Calculated properties

| Crystal | Space group | Method | Remark | Result |
|---|---|---|---|---|
| In2Au4SbBi | Fmmm | HSE06 | doubtful | density of states within about 0.2 eV of the Fermi level 0.330 states/eV per atom |
| Ag<sub>2</sub>SrCdCl<sub>6</sub> | R3, #146 | DD-r2SCANH | - | computed smallest direct gap 5.264 eV |
| Sc<sub>4</sub>Bi<sub>3</sub>Te | Cmmm, #65 | PBEsol | - | volume 26 Å³ per atom |
| CaSnAs<sub>2</sub> | I-42d, #122 | DSH | - | computed band gap 1.6 eV |